Calculated properties

According to PET-OMat-S (machine-learned potential), Al2RhTi (R-3m, rhombohedral) has a lowest Γ-point phonon frequency excluding acoustic modes (imaginary reported as negative) of 83.68 cm^-1.